DFT results

formula  space group  system  functional  remark  result
NiSi2P3  Imm2  r2SCAN-optimized geometry with lattice parameters a < c < b  PBEsol  -  product ρλ of resistivity and mean free path (constant mean free path, along a) 18.1 ×10⁻¹⁶ Ω m²; product ρλ of resistivity and mean free path (constant mean free path, along b) 57.9 ×10⁻¹⁶ Ω m²; product ρλ of resistivity and mean free path (constant mean free path, along c) 54.0 ×10⁻¹⁶ Ω m²; product ρλ of resistivity and mean free path (constant mean free path, from the conductivity's mean over directions) 33.0 ×10⁻¹⁶ Ω m²
Li2PdGa  F-43m  -  PBEsol  not checked against measurements  product ρλ of resistivity and mean free path (constant mean free path) 8.16 ×10⁻¹⁶ Ω m²
ScNi4Sn  F-43m  r2SCAN structure  LAK  -  product ρλ of resistivity and mean free path (constant mean free path) 14.5 ×10⁻¹⁶ Ω m²
TlCu6S4  I4/mmm  r2SCAN structure  r2SCAN  -  product ρλ of resistivity and mean free path (constant mean free path, along a) 26.4 ×10⁻¹⁶ Ω m²; product ρλ of resistivity and mean free path (constant mean free path, along c) 137 ×10⁻¹⁶ Ω m²; product ρλ of resistivity and mean free path (constant mean free path, from the conductivity's mean over directions) 36.1 ×10⁻¹⁶ Ω m²
Ni2B  I4/mcm  r²SCAN geometry  r2SCAN  -  product ρλ of resistivity and mean free path (constant mean free path, along a) 9.22 ×10⁻¹⁶ Ω m²; product ρλ of resistivity and mean free path (constant mean free path, along c) 5.85 ×10⁻¹⁶ Ω m²; product ρλ of resistivity and mean free path (constant mean free path, from the conductivity's mean over directions) 7.73 ×10⁻¹⁶ Ω m²
Y5Al3C4  P4/mbm  r²SCAN geometry  r2SCAN  -  product ρλ of resistivity and mean free path (constant mean free path, along a) 38.5 ×10⁻¹⁶ Ω m²; product ρλ of resistivity and mean free path (constant mean free path, along c) 23.9 ×10⁻¹⁶ Ω m²; product ρλ of resistivity and mean free path (constant mean free path, from the conductivity's mean over directions) 32.0 ×10⁻¹⁶ Ω m²
Pd3In  Pm-3m  -  HSE06  not checked against measurements  product ρλ of resistivity and mean free path (constant mean free path) 11.3 ×10⁻¹⁶ Ω m²
Mg3Ir  P6_3/mmc  r²SCAN geometry  r2SCAN with spin–orbit coupling  -  product ρλ of resistivity and mean free path (constant mean free path, along a) 16.9 ×10⁻¹⁶ Ω m²; product ρλ of resistivity and mean free path (constant mean free path, along c) 15.9 ×10⁻¹⁶ Ω m²; product ρλ of resistivity and mean free path (constant mean free path, from the conductivity's mean over directions) 16.6 ×10⁻¹⁶ Ω m²
V3Ga2N  P4_132  r²SCAN geometry  r2SCAN with spin–orbit coupling  a lower, magnetic state may exist  product ρλ of resistivity and mean free path (constant mean free path) 43.1 ×10⁻¹⁶ Ω m²
ScAlGe  Cmcm  r2SCAN-optimized geometry with lattice parameters a < c < b  r2SCAN  -  product ρλ of resistivity and mean free path (constant mean free path, along a) 14.1 ×10⁻¹⁶ Ω m²; product ρλ of resistivity and mean free path (constant mean free path, along b) 25.1 ×10⁻¹⁶ Ω m²; product ρλ of resistivity and mean free path (constant mean free path, along c) 23.3 ×10⁻¹⁶ Ω m²; product ρλ of resistivity and mean free path (constant mean free path, from the conductivity's mean over directions) 19.5 ×10⁻¹⁶ Ω m²
ScNi2Si2  I4/mmm  -  PBEsol  not checked against measurements  product ρλ of resistivity and mean free path (constant mean free path, along a) 11.1 ×10⁻¹⁶ Ω m²; product ρλ of resistivity and mean free path (constant mean free path, along c) 6.48 ×10⁻¹⁶ Ω m²; product ρλ of resistivity and mean free path (constant mean free path, averaged over directions) 8.97 ×10⁻¹⁶ Ω m²
C14 Laves phase ScRe2  -  r²SCAN geometry  PBEsol  -  product ρλ of resistivity and mean free path (constant mean free path, along a) 13.8 ×10⁻¹⁶ Ω m²; product ρλ of resistivity and mean free path (constant mean free path, along c) 9.69 ×10⁻¹⁶ Ω m²; product ρλ of resistivity and mean free path (constant mean free path, from the conductivity's mean over directions) 12.1 ×10⁻¹⁶ Ω m²